DFT results

With rev-vdW-DF2, we obtain for an ordered monolayer of the thiol C8H18S (R-SH → RS* + H*, R = octyl, H* on a surface anion) on adsorbate-free α-Al2O3(1-102) (2.74 molecules per nm², 2 per cell) a number of gauche bonds in the tails of 0 per cell, a mean number of bonds to the surface of 1 per molecule and a mean bond length from the molecule's S to the surface's Al of 2.30 Å.
Calculations on a complex of a lanthanum-on-zirconium substitution and hydrogen in an interstitial position in baddeleyite (zirconium dioxide) (charge 0, atom: Zr with 7 O at 2.12 to 2.20 Å and 1 H at 2.32 Å, 2.3 Å from the defect) with r²SCAN ΔSCF (remark: such values missed their lab check, which had only other elements) yield a core-level Zr 3d binding-energy shift (relative to the perfect crystal) of 0.19 eV, an initial-state part of the Zr 3d shift (relative to the perfect crystal) of 0.19 eV and a final-state (screening) part of the Zr 3d shift (relative to the perfect crystal) of 0.00 eV.
Calculations on polar orthorhombic (Pca21) ZrO2 with Mg on 6.25% of the cation sites and Ta on 12.5% of the cation sites (stress-free, one quasi-random Zr26Ta4Mg2O64 cell, single domain, axis 1 the long one and 3 along the polarization as counted from fluorite) with r²SCAN+rVV10 (remark: not checked against measurements) yield an elastic constant C44 of 82 GPa, an elastic constant C55 of 81 GPa and an elastic constant C66 of 118 GPa.
With r²SCAN+rVV10, we obtain for the reaction La-O + H2 → La-H + H-O of one molecule with one La-O bond in non-crystalline La2O3 (at one 2.86 Å bond picked as typical, with the attacked La bonded to 8 O, and the leaving O to 4 La at angles of 92°, 93° and 159° to the bond) (remark: this method missed its lab check on reaction energies; a learned potential made the glass; other bonds change too; the search is unsure in glasses with a metal; the molecule falls apart with no barrier) a free energy of reaction (each gas at 1 bar, 25 °C) of 0.95 eV, a free energy of reaction (each gas at 1 bar, 400 °C) of 1.45 eV and a free energy of reaction (each gas at 1 bar, 900 °C) of 2.11 eV.
With r²SCAN+rVV10//rev-vdW-DF2, we obtain for the CH3CH2CH2CH2* → CH3CH2CH2CH* + H* step on the (001) face of Al/Cu-terminated η2-CuAl, indexed with b < c < a (remark: the same calculation in rev-vdW-DF2 missed its lab check; the barrier may be too low, as DFT didn't follow the whole path) an activation barrier from the adsorbed reactant of 1.85 eV.
Calculations on Au on Si's site in 3C-SiC (space group F-43m) (3C polytype, charge -2, spin 1/2, about Cs symmetry, nucleus: C with 4 Si at 1.87 to 1.90 Å, 6.38 Å from the atom with the most spin, mean of 2 alike) with DD-PBE0 on HSE06 geometries yield an isotropic ¹³C hyperfine coupling a of 14.7 MHz, an axial ¹³C hyperfine coupling b (A∥ = a + 2b) of 1.94 MHz and a net spin on the atom (in its Voronoi cell) of 0.019 electrons.
With PBE0-D3(BJ)//ωB97X-D3(BJ), we obtain for gaseous Cr(C6H6)(CO)3 (name: (benzene)tricarbonylchromium) (remark: not checked against measurements; the double hybrid and the other functionals disagree; the ion is at best metastable; a dipole-bound anion wouldn't show in this basis) an adiabatic electron affinity of 0.22 eV.
Calculations on a C atom (bonded to H and 2 C, and to Mo of the surface; C-C 1.47 Å, C-surface Mo 2.25 Å; one of 2 alike) of intact adsorbed (benzene)(1,3-cyclohexadiene)ruthenium on bare Mo(110) surface (coverage 0.89 per nm²) with r²SCAN+rVV10 (remark: partly dissociated, with a bond stretched by over 18%) yield a bond length C-H of 1.09 Å and a height above the adsorbate-free surface's top heavy atom of 2.3 Å.